DFT results

an O vacancy holding one H in amorphous Ga-Zn oxide (Ga:Zn = 2:1), charge +1, with H bonded to Ga at 1.64 Å, Ga at 1.87 Å, and 2.50 Å from the nearest O | DFT (r2SCAN) (remark: a learned potential made the glass; this method's wavenumbers just missed their lab check) | maximum harmonic vibrational wavenumber of H: 1659 cm^-1 | Bader charge on H: -0.47 e